C6H14Cl4CoN2 (P21/c) was studied in B1WC, where its net magnetic moment μ equals 0.1 μB per atom.
Mn3Na2Cl8 (R-3m, No. 166) (spins up-up-down) was studied in DFT-HSE06, where its net magnetic moment μ equals 0.4 μB per atom.
Within DFT-PBEsol, NbCoO3 (R-3, No. 148) (remark: not the ground state) is found to have a net magnetic moment μ of 0.4 μB per atom.
Co8Fe2WV (P-4m2, No. 115) was studied in DFT-r2SCAN (remark: doubtful), where its net magnetic moment μ equals 1.3 μB per atom.